First-principles data

BeVSi₄ [I4/mcm, tetragonal]; r2SCAN meta-GGA; elastic shear modulus: 40 GPa; Young modulus: 107 GPa
Ti3OsIr [P4mm]; GGA-PBEsol; elastic shear modulus: 113 GPa; Young modulus: 290 GPa
LiLaGe [P-62m], no spin; r2SCAN meta-GGA; elastic shear modulus: 35 GPa; Young modulus: 85.9 GPa
Fe₄MnBaO₈ [P3̄1m, trigonal]; r2SCAN+U; elastic shear modulus: 45 GPa; Young modulus: 120 GPa
Ta₂TiMgN₄ [Pmma, orthorhombic]; r2SCAN meta-GGA; elastic shear modulus: 218 GPa; Young modulus: 525 GPa
Ni₂Mn₂SiAs [R3m, rhombohedral]; r2SCAN meta-GGA; elastic shear modulus: 54 GPa; Young modulus: 143 GPa
MoAlO₄ [Cmmm, orthorhombic]; r2SCAN meta-GGA; elastic shear modulus: 136 GPa; Young modulus: 344 GPa
VTi₃MgLiN₆ [C2, monoclinic]; r2SCAN meta-GGA; elastic shear modulus: 168 GPa; Young modulus: 401 GPa
FeCaO₂ [C2/m, monoclinic]; r2SCAN+U; elastic shear modulus: 63 GPa; Young modulus: 162 GPa
Fe₂CuO₂F₄ [P4₂/mnm, tetragonal]; r2SCAN+rVV10; elastic shear modulus: 50 GPa; Young modulus: 136 GPa
Li₃Be₂PO₄F₄ [R3, rhombohedral]; r2SCAN meta-GGA; elastic shear modulus: 34 GPa; Young modulus: 88 GPa
Fe₈CoCu₃O₁₆ [Pmna, orthorhombic]; r2SCAN meta-GGA; elastic shear modulus: 58 GPa; Young modulus: 156 GPa
γ-Ca2SiO4 [Pnma]; r2SCAN meta-GGA; elastic shear modulus: 53 GPa; Young modulus: 135 GPa [observed: Ca2SiO4 (phase not stated): Young's modulus = 140 GPa]
AlCr₄B₄ [Immm, orthorhombic], without spin polarization; r2SCAN meta-GGA; elastic shear modulus: 220 GPa; Young modulus: 519 GPa
Bi₆Mn₂CrCa₁₅N₆ [P4/mmm, tetragonal]; r2SCAN+rVV10; elastic shear modulus: 50.6 GPa; Young modulus: 120 GPa
MnNiAc₂O₆ [Fm3̄m, cubic]; r2SCAN+U; elastic shear modulus: 109 GPa; Young modulus: 274 GPa